r2SCAN+D3(BJ) gives Ta4VN5 in P-6m2 a DOS within ~0.4 eV of EF of 0.073 states/eV per atom.

r2SCAN+D3(BJ) predicts that a Hf dopant on a Ca site (Hf_Ca) in monoclinic Pt9YCa2 in C2/m (substituted fraction x = 1/6) has a DOS within ~0.4 eV of EF of 0.621 states/eV per atom.

GAM predicts that tetragonal AlFe2 in I4_1/amd has a DOS within ~0.4 eV of EF of 0.699 states/eV per atom, a spin polarization around the Fermi energy of -53.39 % and a highest spin magnetic moment among all atomic sites of 2.592 μ_B.

v2-sregTM gives PtNi5Al6 in P4/mmm a DOS within ~0.4 eV of EF of 0.422 states/eV per atom.

OFR2 predicts that an In dopant on an Al site (In_Al) (site 1 of 6) in trigonal Al6Cu3Rh in P3m1 (substituted fraction x = 1/18) has a DOS within ~0.4 eV of EF of 0.195 states/eV per atom.

mBEEF gives tetragonal Sn2LaSb in P4/mmm a DOS within ~0.4 eV of EF of 0.586 states/eV per atom.

DFT-r2SCAN predicts that a Re dopant on a Mn site (Re_Mn) in tetragonal Al2CoIr2MnTi2 in P-4m2 (substituted fraction x = 1/4) (remark: doubtful) has a DOS within ~0.4 eV of EF of 0.352 states/eV per atom, a spin polarization around the Fermi energy of 5.98 %, a M_tot per cell of 4.738 μ_B and a highest spin magnetic moment among all atomic sites of 1.355 μ_B.

TM predicts that Lu on a lattice site (Lu_Ag) (site 2 of 2) in 4H-silver (substituted fraction x = 1/36) (remark: doubtful) has a DOS within ~0.4 eV of EF of 0.282 states/eV per atom.

r2SCAN+SOC gives neutral interstitial Cl (Cl_i) in triclinic InLa4Cl5 in P-1 (supercell size: 30 atoms) a DOS within ~0.4 eV of EF of 0.443 states/eV per atom.

DFT (LDA) gives L12 ScGa3 in Pm-3m (remark: doubtful) a DOS within ~0.4 eV of EF of 0.352 states/eV per atom.

DFT-PBEsol predicts that the neutral Ta vacancy (V_Ta) in tetragonal TaZr4N4 in I4/m (supercell size: 36 atoms) has a DOS within ~0.4 eV of EF of 0.322 states/eV per atom.

HSE06+D3(BJ) gives neutral interstitial Se (Se_i) in trigonal VMo3S5Se3 in P3m1 (supercell size: 36 atoms) a DOS within ~0.4 eV of EF of 0.063 states/eV per atom, a spin polarization around the Fermi energy of 15.57 %, a M_tot per cell of 3.116 μ_B and a highest spin magnetic moment among all atomic sites of 1.168 μ_B.